Computed values

| crystal | symmetry | system | method | result |
|---|---|---|---|---|
| tetragonal intermetallic Mo$_2$Al | I4/mcm, No. 140 | - | HSE06 | formation energy 0.1 eV per atom |
| RuPt2Al4 | R-3m | +1% uniaxial strain along [0001] | PBEsol | volume 15 Å³ per atom |
| trigonal intermetallic LaScNi$_2$Sn$_2$ | P$\bar{3}$m1, No. 164 | - | HISS | volume 21 Å³ per atom |
| monoclinic barium yttrium gold telluride BaYAuTe$_3$ | P2$_1$/m, No. 11 | fixed BaScAuTe$_3$ cell | B1WC | computed band gap 0.8 eV |